Calculated properties

MOF-74(Zn) with 1 out of 6 Zn atoms replaced by Ni and H on the aromatic rings; r2SCAN-D4; −ΔE_ads(PH₃): 88.9 kJ mol⁻¹; −ΔE_ads(CO₂): 43.9 kJ mol⁻¹; calculated density: 1.25 g/cm3; pore limiting diameter: 11 Å
MOF-74(Zn) with 3 out of 6 Zn atoms replaced by Cd and N on the aromatic rings; PBE-D4; −ΔE_ads(PH₃): 74.1 kJ mol⁻¹; calculated density: 1.37 g/cm3; maximum diameter of a sphere that can be included: 11.7 Å; pore limiting diameter: 11 Å
MOF-74(Mg) with 3 out of 6 Mg atoms replaced by Ni and F on the aromatic rings; r2SCAN-D4; −ΔE_ads(PH₃): 93.8 kJ mol⁻¹; −ΔE_ads(CO₂): 53.8 kJ mol⁻¹; calculated density: 1.20 g/cm3; pore limiting diameter: 9.8 Å
MOF-74(Cd) with 2 out of 6 Cd atoms replaced by Mg and F on the aromatic rings; r2SCAN-D4; −ΔE_ads(PH₃): 82.7 kJ mol⁻¹; −ΔE_ads(CO₂): 50.1 kJ mol⁻¹; pore limiting diameter: 10 Å